[r2SCAN] B at an W site in a-W4N, average over sites (remark: not checked against measurements; a learned potential made the glass; some hops don't start from their lowest state; sites were chosen for an easy hop of the host's atom): binding energy to a neighbouring W vacancy (positive if they attract) = -0.33 eV, barrier to hop into a neighbouring W vacancy = 0.68 eV, activation energy of the vacancy hop relative to W's own (barrier difference less binding) = -0.09 eV
[RPBE on r2SCAN geometries] Zn on W's site in amorphous W50Si20N30, mean over sites (remark: not checked against measurements; a learned potential made the glass; some hops differ from the host atom's; only 2 sites gave a value; sites were chosen for an easy hop of the host's atom): binding energy to a neighbouring W vacancy (positive if they attract) = 0.27 eV, activation energy of the vacancy hop relative to W's own (barrier difference less binding) = -1.72 eV
[PBEsol on r2SCAN geometries] Sn at an W site in a-W39Si23N38, average over sites (remark: not checked against measurements; a learned potential made the glass; only 2 sites gave a value; sites were chosen for an easy hop of the host's atom): binding energy to a neighbouring W vacancy (positive if they attract) = 0.50 eV
[PBEsol on r2SCAN geometries] Ta at an W site in a-Ta40W35Si25, average over sites (remark: not checked against measurements; a learned potential made the glass; only 2 sites gave a value; sites were chosen for an easy hop of the host's atom): binding energy to a neighbouring W vacancy (positive if they attract) = -0.03 eV, barrier to hop into a neighbouring W vacancy = 1.20 eV, activation energy of the vacancy hop relative to W's own (barrier difference less binding) = -0.27 eV
[r2SCAN] B at an W site in a-W50Si20N30, average over sites (remark: not checked against measurements; a learned potential made the glass; some hops don't start from their lowest state; some hops differ from the host atom's; only 2 sites gave a value; sites were chosen for an easy hop of the host's atom): binding energy to a neighbouring W vacancy (positive if they attract) = -0.11 eV, activation energy of the vacancy hop relative to W's own (barrier difference less binding) = 0.23 eV